Task: estimate the SevenNet-0 (machine-learned potential) result for Mn substituting for Co in CoNi3Si4 (Pm) (under +2% of biaxial strain in the (100) plane (on the ordered crystal's own axes), 1 in 4).
Answer: substitution energy 0.55 eV

Q: What does PET-OMat-S (machine-learned potential) give for substitutional magnesium on the aluminum site (site 1 of 2) in cadmium thioaluminate (CdAl2S4) (I-4) (1-in-10 replacement)?
A: The substitution energy is 0.70 eV.

Task: estimate the MACE-MPA-0+D3(BJ) (machine-learned potential) result for substitutional antimony on the selenium site (site 1 of 3) in HfSnSSe3 (P3m1) (1-in-12 replacement).
Answer: substitution energy 2.16 eV

Q: What does r2SCAN+D3(BJ) give for substitutional silicon on the phosphorus site (next to 4 Nb and 2 Ta) in TaNbP2 (Imm2) (1-in-18 replacement)?
A: The substitution energy is 1.70 eV.